Computed values

In$_{5}$AsSb$_{4}$ (I$\bar{4}$m2, tetragonal) by DFT (r2SCAN) -> bulk modulus K 45 GPa
BaPdNiGa (R3m, rhombohedral) by MACE-MPA-0 (machine-learned potential) -> bulk modulus K 50 GPa
KIn$_{2}$TaSe$_{4}$ (I$\bar{4}$2m, tetragonal) by N12 -> bulk modulus K 18 GPa
LuGaAl2Se6 (R3m) by DFT (PBEsol) -> bulk modulus K 31 GPa
LaRuIn5 (P4/mmm) by DFT (PBEsol) -> bulk modulus K 78 GPa
W$_{2}$IrNiCu$_{2}$Al$_{2}$ (P$\bar{4}$m2, tetragonal) by DFT (PBEsol) -> bulk modulus K 224 GPa
TiTaNb (P3m1, trigonal) by DFT (PBEsol) -> bulk modulus K 167 GPa
MgPb$_{2}$SnSe$_{4}$ (P2/m, monoclinic) by MACE-MPA-0 (machine-learned potential) -> bulk modulus K 49 GPa
YSn2N3 (P-3m1) by PET-OMat-S (machine-learned potential) -> bulk modulus K 133 GPa
Mo$_{2}$Co$_{3}$Cu (R$\bar{3}$m, rhombohedral) by SevenNet-l3i5 (machine-learned potential) -> bulk modulus K 242 GPa
Ru$_{2}$Ir$_{3}$Ag (P4/mmm, tetragonal) by hybrid DFT (HSE06) -> bulk modulus K 281 GPa
Ag$_{2}$SiTe$_{3}$ (Cmc2$_{1}$, orthorhombic) by PET-OMat-S (machine-learned potential) -> bulk modulus K 38 GPa
Hf$_{3}$ZrCN$_{3}$ (Pmm2, orthorhombic) by DFT (PBEsol) -> bulk modulus K 271 GPa
LiAgCu (Imm2, orthorhombic) by DFT (PBEsol) -> bulk modulus K 80 GPa
LiTiPtAl (F$\bar{4}$3m, cubic) by DFT (PBEsol) -> bulk modulus K 147 GPa
CsAgSe (P63/mmc) by PET-MAD-S 1.6 (machine-learned potential) -> bulk modulus K 29 GPa